DFT results

formula  space group  case  method  remark  result
HfSiO4  I41/amd  Rh on Si's site  DD-RSH-CAM  -  nearest-neighbour Rh–O distance, charge state +2 1.74 Å; displacement of Rh from the lattice site in charge state +2 0.42 Å; nearest-neighbour Rh–O distance, charge state +1 1.77 Å; displacement of Rh from the lattice site in charge state +1 0.00 Å; nearest-neighbour Rh–O distance, charge state 0 1.82 Å; displacement of Rh from the lattice site in charge state 0 0.01 Å
zircon (ZrSiO4)  -  point defect Rh_{Zr}  DFT (r2SCAN)  -  nearest-neighbour Rh–O distance, charge state -1 2.01 Å; displacement of Rh from the lattice site in charge state -1 0.45 Å; nearest-neighbour Rh–O distance, charge state -3 2.08 Å; displacement of Rh from the lattice site in charge state -3 0.67 Å; nearest-neighbour Rh–O distance, charge state -4 2.19 Å; displacement of Rh from the lattice site in charge state -4 0.72 Å
ferroelectric LiNbO3  R3c  Rh on Nb's site  DFT (r2SCAN)  this charge state isn't settled  nearest-neighbour Rh–O distance, charge state +4 1.82 Å; displacement of Rh from the lattice site in charge state +4 0.60 Å